Simulation summary

formula & theory & remark & reaction enthalpy at 298 K [eV] \\
\hline
the reaction Mo(CH2CHCH2)Cp(CO)2(g) + 3 CH3CH2OH(g) → Mo(s) + 8/3 CH3CHCH2(g) + 3 CH3CHO(g) + 2 CO(g) & ωB97M(2) with measured sublimation enthalpies & the same calculation in ωB97M-V missed its lab check & 2.21 \\